First-principles data

ZnSnO3 (R3c), -2.4% biaxial strain in the (0001) plane by rev-vdW-DF2 → hole mass (harmonic mean over directions) 1.938 m_e, energy relative to the unstrained cell 12.44 meV/atom, mean in-plane stress, positive in tension -8.023 GPa